Computed values

When amorphous Ta50Si20N30 (without spin, neighbours within 0.45 Å of the summed covalent radii) is calculated with r2SCAN (remark: a learned potential made the glass), the mean number of Si neighbours of Ta is 2.76 and the mean number of tantalum atoms coordinating each Ta atom is 9.15.